First-principles data

YCu2Pb (space group Fm-3m)
functional: DFT (LDA)
formation energy from the elements: -0.2 eV per atom

InAuSn (space group F-43m)
functional: HSEsol
lowest optical phonon frequency at Γ (imaginary shown as negative): 117.2 cm^-1

orthorhombic MgHfZnGa (space group #47), at the lattice parameters of MgTiZnGa
functional: PET-OMat-S (machine-learned potential)
lowest optical phonon frequency at Γ (imaginary shown as negative): 131.4 cm^-1

Ge2P3N (space group P21)
functional: DFT (r2SCAN)
remark: doubtful: the cell and its end members may not have kept one structure
energy of mixing ΔE_mix (reference states: GeN2 and GeP2, both in space group Pa-3): 83.13 meV per atom

cubic Nb3Fe (space group #225)
functional: AM05+SOC
density of states within about 0.2 eV of the Fermi energy: 0.697 states/eV per atom

Y4HfZrN6 (space group C2/m), -2.4% biaxial strain in the (001) plane
functional: DFT (PBEsol)
mean atomic volume: 13 Å³ per atom

cubic MgTaF6 (space group #225)
functional: mBEEF
remark: doubtful: it includes the strain energy of another functional's geometry
formation energy from the elements: -3.3 eV per atom

Sr2Si3GeO10 (space group P-1)
functional: rigid-ion Morse (force field)
bulk modulus B_0: 148 GPa

Mg2SeTe (space group P3m1)
functional: DFT (LDA)
lowest optical phonon frequency at Γ (imaginary shown as negative): 45.30 cm^-1

tetragonal FePdPt2 (space group #123), +1.5% [110] uniaxial strain, lateral dimensions fixed
functional: N12
density of states within about 0.2 eV of the Fermi energy: 1.153 states/eV per atom
average band velocity magnitude at E_F: 2.661 10⁵ m/s
maximum spin magnetic moment on a single atom: 3.052 μ_B
elastic strain energy: 3.252 meV per atom
uniaxial tensile stress (negative in compression): 5.003 GPa

tetragonal Sr3MgIn2 (space group #123)
functional: DFT (r2SCAN)
formation energy from the elements: -0.4 eV per atom

orthorhombic HgZn5Se6 (space group #21)
functional: hybrid DFT (HSE06)
calculated E_gap: 1.8 eV

rhombohedral Tl3VSe3S (space group #160)
functional: DFT (PBEsol)
formation energy from the elements: -0.5 eV per atom

Na2InGaS4 (space group I-4)
functional: G0W0+BSE
n_BSE(589 nm): 2.314

tetragonal Mg2PdNi (space group #123)
functional: PBEsol+DMFT
calculated E_gap: 0.0 eV

monoclinic CoPt2 (space group #12)
functional: DFT (PBEsol)
density of states within about 0.4 eV of the Fermi energy: 1.153 states/eV per atom
spin polarization near E_F: -34.19 %
maximum zone-centre phonon frequency ω_max of the modelled cell: 232.1 cm^-1
maximum spin magnetic moment on a single atom: 1.953 μ_B